a collision-limit estimate on PBE0-D3(BJ) run on gas-phase reaction Mo(NEtMe)5 → Mo(NEtMe)4 + NEtMe (remark: not checked against measurements) finished: common logarithm of an upper bound on the high-pressure-limit rate constant in s⁻¹ at 200 °C = 8.1, common logarithm of an upper bound on the high-pressure-limit rate constant in s⁻¹ at 300 °C = 10.2, common logarithm of an upper bound on the high-pressure-limit rate constant in s⁻¹ at 400 °C = 11.6
PBEsol ΔSCF on r2SCAN geometries run on diamond cubic Si in Fd-3m, cadmium interstitial, charge +2, atom: Si with 4 Si at 2.33 to 2.47 Å and 1 Cd at 2.54 Å, 2.5 Å from the defect (remark: such values missed their lab check; one k-point can split like atoms by about 0.3 eV; the frozen core may make Si's shifts 10 to 20% too large) finished: Si 2p core-level shift relative to the perfect crystal = 0.94 eV
RPBE run on single molybdenum adatom on Ru(0001) whose surface layer is a quarter W (remark: the same calculation in r2SCAN+rVV10 missed its lab check on metal adatoms; the added element's arrangement is assumed) finished: ΔE_ads from the free atom (negative = exothermic) = -4.931 eV
r2SCAN+rVV10 run on a-HfO₂ with a surface OH coverage of 6.7 per nm², reaction Ru(tmm)(CO)3 → Ru(tmm)(CO)2* + CO (Ru(tmm)(CO)3 = tricarbonyl(trimethylenemethane)ruthenium) at a full inhibitor layer of trimethoxy(propyl)silane (bound by Si(nPr)(OMe)3 + H* → SiC5H13O2* + CH4O; 2.5 per nm²), less one molecule per cell,, 1.19 nm² periodic slab model (remark: one patch of a glass that a learned potential made) finished: net Bader charge of the reacting O atom at the TS = -1.29 e, net Bader charge of the reacting Ru atom at the TS = 0.87 e, net Bader charge of the reacting C atom at the TS = 1.19 e
HSE06 on r2SCAN geometries run on amorphous In-Ga-Zn-O (In:Ga:Zn = 10:1:1), In atom (bonded to 6 O at 2.05 to 2.49 Å), no defects, quench #4 (remark: such values missed their lab check, which had only other elements; a learned potential made the glass) finished: C_Q(¹¹⁵In) = -215 MHz
r2SCAN run on wurtzite AlN, complex of oxygen replacing nitrogen and gallium replacing aluminum, charge state -1 (remark: such values missed their lab check) finished: mean initial-state N 1s binding energy shift of 2 atoms at 2.8 Å from the defect centre, relative to the pristine crystal = -0.61 eV, initial-state N 1s BE shift vs. pristine bulk (one atom, 3.0 Å from defect center) = -0.94 eV, mean initial-state N 1s binding energy shift of 2 atoms at 3.4 Å from the defect centre, relative to the pristine crystal = -0.56 eV, initial-state N 1s BE shift vs. pristine bulk (one atom, 3.5 Å from defect center) = -0.70 eV, initial-state N 1s BE shift vs. pristine bulk (one atom, 3.6 Å from defect center) = -0.68 eV
optB88-vdW//rev-vdW-DF2 run on Al(CH3CH(CH2)CH3)2I adsorbed on Al/Sc-terminated Al3Sc(111) (remark: the same calculation in rev-vdW-DF2 missed its lab check; an adsorbate has partly split; some starts fell apart, so it may be short-lived) finished: adsorption energy ΔE_ads (exothermic negative) = -2.12 eV, formation energy relative to Al(s), CH₄(g), HI(g) and H₂(g) = 1.76 eV
HSE06 on r2SCAN geometries run on R3m-phase InGaZnO₄ doped on the Zn site at Lu/(Lu + Zn) = 25 at.% (3.1×10²¹ Lu atoms/cm³), Ga/Zn layer-ordered crystal, periodic neutral dopants, pristine r2SCAN cell, no SOC (remark: not checked against measurements) finished: electron–dopant scattering potential (rms matrix element × cell volume) for states 1.12 Å⁻¹ apart and 2.69 eV from the band edge = 24 eV Å³
PBE0-D3(BJ)//ωB97X-D3(BJ) run on the reactant complex of the gas-phase reaction Zr(N(CH3)2)4 + cyclo[NHSiH2NHSiH2] → Zr(cyclo[NSiH2NHSiH2])(N(CH3)2)3 + HN(CH3)2, singlet; second reactant: a molecular model of a silazane ring of two Si; surface modeled: silicon nitride (remark: not checked against measurements; a structure keeps a stray imaginary mode) finished: enthalpy change from the free reactants at 298 K = -76.6 kJ mol⁻¹
ωB97X-D3(BJ) run on gaseous WBr5⁺, singlet, cation of: tungsten pentabromide finished: E_ZPE = 0.131 eV, lowest harmonic vibrational wavenumber = 25 cm⁻¹, max. harmonic vib. freq. = 317 cm⁻¹
ωB97M-V//r2SCAN+rVV10 run on crystalline ZrF₄ in C2/c, etch reaction ZrF4(s) + HCOOH(g) → ZrF3(HCOO)(g) + HF(g) (remark: only r2SCAN+rVV10 has a lab check's verdict) finished: ΔE_rxn per atom removed (overall reaction) = 2.83 eV
ωB97M-V//PBE0-D3(BJ) run on the gas-phase reaction Al(nPr)Cl2 → AlHCl2 + propene (remark: not checked against measurements) finished: enthalpy of reaction at 298 K = 121.9 kJ mol⁻¹, free energy change ΔG for the reaction at 298 K, 1 bar = 76 kJ mol⁻¹, free energy change ΔG for the reaction at 500 K, 1 bar = 42 kJ mol⁻¹, free energy change ΔG for the reaction at 700 K, 1 bar = 8 kJ mol⁻¹
ωB97X-D3(BJ) run on reactant complex of the gas-phase ligand exchange CuI + SiH3N(CH3)2 → Cu(N(CH3)2) + SiH3I, multiplicity: singlet finished: d(Cu–I) for the bond broken by the reaction = 2.38 Å, Mayer bond order of the Cu–I bond broken in the reaction = 1.08, d(Si–N) for the bond broken by the reaction = 1.78 Å, Mayer bond order of the Si–N bond broken in the reaction = 0.89, Cu-N bond distance (bond that forms during the reaction) = 1.97 Å, Mayer bond order for the copper–nitrogen bond established in the course of the reaction = 0.45
HSE06-D3(BJ)//r2SCAN+rVV10 run on OH-terminated amorphous SiO₂ (4.1 OH/nm²), reaction O-H* + SiMe3(NC4H8) → O-SiMe3* + pyrrolidine (first ligand exchange), 1.45 nm² simulation cell (remark: not checked against measurements; one patch of a glass that a learned potential made) finished: E_ads of the unreacted molecule (negative = bound) = -1.27 eV, E_rxn (separated products vs. separated reactants) = -1.02 eV, reaction energy excluding product desorption (separated reactants to adsorbed products) = -1.97 eV, desorption energy of the gas-phase product = 0.95 eV
DD-r2SCAN run on β-Si₃N₄ in P6₃/m, vacant nitrogen site, 3-coordinate N site, mean N–Si bond length 1.74 Å, spin-only moments 0 μB (charge -1) and 1 μB (charge -2), charge -2 in a higher-lying local minimum (remark: such barriers missed their lab check, and real ones can be far lower) finished: Marcus electron-capture barrier, q = -1 = 0.06 eV
r2SCAN+rVV10//rev-vdW-DF2 run on adsorbed NiF₂ on the Ni-terminated (100) surface of δ-Ni₂Si (axis convention b < a < c) (remark: the same calculation in rev-vdW-DF2 missed its lab check; a pose with a barely broken bond is lower; some starts fell apart, so it may be short-lived) finished: adsorption energy ΔE_ads (exothermic negative) = -2.82 eV, ΔE_f (vs. Ni(s), HF(g), H₂(g)) = -0.61 eV